Simulation summary

We ran vdW-DF on Nb₂Pt₂S₆TeSe (space group Cm) and found that its density of states within about 0.4 eV of the Fermi level is 0.384 states/eV per atom.
We ran r2SCAN+rVV10 on BaCoC₂O₆ (space group R-3m) (ferromagnetic (0001) sheets with alternating magnetization) and found that its density of states within about 0.4 eV of the Fermi level is 0.268 states/eV per atom and its largest spin moment on one atom is 2.641 μB.
When Sr₄Ir₄Ga₂PbGe (space group I4mm) is calculated with r2SCAN-L, the density of states within about 0.4 eV of the Fermi level is 0.494 states/eV per atom.
When ordered NbAs₀.₅P₀.₅ (space group Cm) (uniaxial [001] strain of +3%, laterally clamped) is calculated with DFT-r2SCAN, the density of states within about 0.4 eV of the Fermi level is 0.265 states/eV per atom, the energy relative to the unstrained cell is 13.68 meV/atom and the uniaxial stress, positive in tension is 8.706 GPa.